Calculated properties

La4Ti3O12 in R-3; PBEsol; electronic permittivity 6.10; lowest optical vibration at Γ 83 cm⁻¹; highest vibration at Γ, with the longitudinal shift 747 cm⁻¹; mean frequency of the polar vibrations 133 cm⁻¹
rhombohedral Ta$_3$SiO$_6$ in R$\bar{3}$; r2SCANh; electronic permittivity 6.10; lowest optical vibration at Γ 128 cm⁻¹; highest vibration at Γ, with the longitudinal shift 830 cm⁻¹
orthorhombic FeSbO$_4$ in Cmmm; HSE06, on the structure from r2SCAN+U; electronic permittivity 4.66
SnBrF in Pna21; r2SCAN; electronic permittivity 4.02; lowest optical vibration at Γ 22 cm⁻¹; highest vibration at Γ, with the longitudinal shift 388 cm⁻¹; mean frequency of the polar vibrations 59 cm⁻¹
tetragonal AlLi$_2$BTe$_4$ in I$\bar{4}$; B3LYP; electronic permittivity 5.97; lowest optical vibration at Γ 62 cm⁻¹; highest vibration at Γ, with the longitudinal shift 496 cm⁻¹
monoclinic W$_4$Zn$_4$Na$_2$SiO$_{16}$F$_6$ in C2/m; r2SCANh; electronic permittivity 3.56; lowest optical vibration at Γ 23 cm⁻¹; highest vibration at Γ, with the longitudinal shift 938 cm⁻¹
Zn3Te2S in Cmc21; r2SCANh; electronic permittivity 6.67; lowest optical vibration at Γ 50 cm⁻¹; highest vibration at Γ, with the longitudinal shift 319 cm⁻¹
trigonal Al$_2$InAuPd$_2$Ti$_3$Li$_2$ in P3m1; B3LYP; electronic permittivity 23.24; lowest optical vibration at Γ 71 cm⁻¹; highest vibration at Γ, with the longitudinal shift 436 cm⁻¹
orthorhombic NbKO$_2$F$_2$ in Pbcm; r2SCANh; electronic permittivity 3.03; lowest optical vibration at Γ 26 cm⁻¹; highest vibration at Γ, with the longitudinal shift 916 cm⁻¹
tetragonal ZnCdTe$_2$ in I$\bar{4}$2d; HSE06+D3; electronic permittivity 7.19; lowest optical vibration at Γ 40 cm⁻¹; highest vibration at Γ, with the longitudinal shift 208 cm⁻¹
rhombohedral Mn$_2$MgCaO$_4$ in R$\bar{3}$m; HSE06, on the structure from r2SCAN; electronic permittivity 3.82
rhombohedral WTaLiO$_6$ in R3; r2SCAN; electronic permittivity 5.11; lowest optical vibration at Γ 118 cm⁻¹; highest vibration at Γ, with the longitudinal shift 995 cm⁻¹; mean frequency of the polar vibrations 151 cm⁻¹
BaSr7Ga4Nb4O24 in P-4; PBE0; electronic permittivity 4.17; lowest optical vibration at Γ -14 cm⁻¹; highest vibration at Γ, with the longitudinal shift 850 cm⁻¹
ZnSiO3 in Pnma; r2SCAN; electronic permittivity 3.76; lowest optical vibration at Γ 143 cm⁻¹; highest vibration at Γ, with the longitudinal shift 898 cm⁻¹; mean frequency of the polar vibrations 214 cm⁻¹
In2O3 in Pbcn; r2SCANh; electronic permittivity 4.37; lowest optical vibration at Γ 98 cm⁻¹; highest vibration at Γ, with the longitudinal shift 632 cm⁻¹; vs lab value: In2O3 (Ia-3): electronic permittivity = 3.95
rhombohedral FeSmO$_3$ in R3c; HSE06, on the structure from r2SCAN+U; electronic permittivity 5.09
cubic MoMgBa$_2$O$_6$ in Fm$\bar{3}$m; r2SCAN+U; electronic permittivity 4.49; lowest optical vibration at Γ 122 cm⁻¹; highest vibration at Γ, with the longitudinal shift 781 cm⁻¹
monoclinic Al$_2$Y$_4$O$_9$; r2SCAN0; electronic permittivity 3.16; lowest optical vibration at Γ 77 cm⁻¹; highest vibration at Γ, with the longitudinal shift 944 cm⁻¹
Sr2Br3F13 in P-1; PBE0; electronic permittivity 2.09; lowest optical vibration at Γ 22 cm⁻¹; highest vibration at Γ, with the longitudinal shift 628 cm⁻¹
YTiTaO6 in Pna21; r2SCAN; electronic permittivity 5.13; lowest optical vibration at Γ 64 cm⁻¹; highest vibration at Γ, with the longitudinal shift 857 cm⁻¹
orthorhombic Sr$_5$As$_2$O$_2$ in Ima2; r2SCANh; electronic permittivity 5.57; lowest optical vibration at Γ 52 cm⁻¹; highest vibration at Γ, with the longitudinal shift 445 cm⁻¹
orthorhombic W$_2$Lu$_2$O$_9$ in Cmce; r2SCANh; electronic permittivity 3.03; lowest optical vibration at Γ 35 cm⁻¹; highest vibration at Γ, with the longitudinal shift 1020 cm⁻¹
tetragonal MoZrO$_5$ in P4/nmm; r2SCAN; electronic permittivity 3.99
Ca2Hg2Ti3GeO12 in P21/c; r2SCANh; electronic permittivity 5.59; lowest optical vibration at Γ 32 cm⁻¹; highest vibration at Γ, with the longitudinal shift 818 cm⁻¹